Computed values

tetragonal Cr1 F6 Na1 V1 in P4₂nm / r²SCAN / atomic volume: 12.2 Å³/atom
trigonal Ca3 Cd1 Pb2 in P3̄m1 / r²SCAN / atomic volume: 29.0 Å³/atom